First-principles data

DFT-r2SCAN gives an O atom (neighbours Ga at 1.84 Å (which has 4 O), Ga at 1.86 Å (5 O), In at 2.16 Å (5 O); 2.59 Å from the defect) at interstitial H (charge -1; as H on metal; nearest metals Zn at 1.7 Å, In at 1.9 Å, Zn at 2.7 Å, In at 2.9 Å and Ga at 3.3 Å) in amorphous InGaZnO4 (a-InGaZnO4) (remark: not checked against measurements; a learned potential made the glass; usually not the lowest form at this charge; includes a lasting rearrangement of the glass; without the cell's charged background, about 0.2 eV higher per unit of positive charge; with the core hole its sign may differ) an initial-state O 1s binding-energy shift (relative to its element's mean in the defect-free film) of 0.33 eV and an initial-state O 1s binding-energy shift (relative to the same atom without the defect) of -0.28 eV.